Computed values

At the PET-OMat-S (machine-learned potential) level, RbMo2O6 (space group Fd-3m, No. 227) shows a frequency of the lowest Γ-point optical mode (negative values denote imaginary frequencies) of -985.4 cm^-1. At the DFT (r2SCAN) level, alpha-MoSi2 (space group I4/mmm, No. 139) shows a frequency of the lowest Γ-point optical mode (negative values denote imaginary frequencies) of 279.2 cm^-1. According to DFT (PBE), an ultrathin sheet of Sb3GaSe4Te2 (+3% biaxial strain in its plane) has a frequency of the lowest Γ-point optical mode (negative values denote imaginary frequencies) of 25.16 cm^-1. According to DFT (PBEsol), MgCdTe2 (space group P3m1, No. 156) (-1.5% biaxial strain in the (0001) plane) has a frequency of the lowest Γ-point optical mode (negative values denote imaginary frequencies) of 30.76 cm^-1 and a direction-averaged optical dielectric constant of 6.910. According to DFT (PBEsol), tetragonal BaTiO3 (space group P4mm, No. 99) (+2.4% uniaxial strain along [110], other dimensions held) has a frequency of the lowest Γ-point optical mode (negative values denote imaginary frequencies) of -198.5 cm^-1, a direction-averaged optical dielectric constant of 6.203 and a long-wavelength refractive index n_∞ averaged over polarisation directions of 2.490. In experiments on unstrained BaTiO3 (P4mm), the electronic permittivity is 5.76 (approximate, square of visible refractive index 2.4) and the refractive index is 2.365 (at 546 nm). At the PET-MAD-S 1.6 (machine-learned potential) level, MgPbZnS3 (space group P3m1) shows a frequency of the lowest Γ-point optical mode (negative values denote imaginary frequencies) of 60.91 cm^-1. At the SevenNet-0 (machine-learned potential) level, SnGe2SiO8 (space group Immm, No. 71) shows a frequency of the lowest Γ-point optical mode (negative values denote imaginary frequencies) of -144.0 cm^-1. According to MACE-MPA-0 (machine-learned potential), Y2RhZn (space group P4/mmm, No. 123) (+3% biaxial strain in the (001) plane) has a frequency of the lowest Γ-point optical mode (negative values denote imaginary frequencies) of 65.36 cm^-1. According to DFT (PBEsol), SnSi3C4 (space group P-43m, No. 215) (+0.5% uniaxial strain along [111]) has a frequency of the lowest Γ-point optical mode (negative values denote imaginary frequencies) of 217.2 cm^-1. At the EAM (force field) level, dhcp Cu shows a frequency of the lowest Γ-point optical mode (negative values denote imaginary frequencies) of 67.23 cm^-1. At the DFT (PBEsol) level, YSc2Al3N6 (space group C2/m, No. 12) (+2% biaxial strain in the (001) plane, other dimensions held) shows a frequency of the lowest Γ-point optical mode (negative values denote imaginary frequencies) of -159.0 cm^-1, a direction-averaged optical dielectric constant of 8.110 and a long-wavelength refractive index n_∞ averaged over polarisation directions of 2.848. According to PET-OMat-S (machine-learned potential), Ti2PtAg (space group P4/mmm, No. 123) has a frequency of the lowest Γ-point optical mode (negative values denote imaginary frequencies) of 77.84 cm^-1. At the PET-OMat-S (machine-learned potential) level, W3CrN4 (space group P3m1, No. 156) shows a frequency of the lowest Γ-point optical mode (negative values denote imaginary frequencies) of 29.30 cm^-1. According to DFT (r2SCAN), NbAlN2 (space group P-3m1, No. 164) (-1.2% biaxial strain in the (0001) plane) has a frequency of the lowest Γ-point optical mode (negative values denote imaginary frequencies) of 226.5 cm^-1. According to DFT (PBEsol), MgZnO2 (space group C2/m, No. 12) has a frequency of the lowest Γ-point optical mode (negative values denote imaginary frequencies) of 125.5 cm^-1, a direction-averaged optical dielectric constant of 4.267 and a long-wavelength refractive index n_∞ averaged over polarisation directions of 2.066. According to DFT (r2SCAN), B19 TiPd has a frequency of the lowest Γ-point optical mode (negative values denote imaginary frequencies) of 79.31 cm^-1.